rev-vdW-DF2 gives the band of the C-C stretch of CH3 bonded to C (the lower in wavenumber of 2 such; one mode per cell) at the reacting site after the step O-HfCl3* + iPrOH → O-HfCl2(OiPr)* + HCl (earlier: HfCl4 binds at O-H and loses Cl as HCl) on α-cristobalite SiO2(101) with 4.9 single silanols per nm² (1.6 nm² cell) (remark: not checked against measurements; the product may have lower forms) an infrared intensity (per cell, field normal to the surface) of 0.6 km/mol.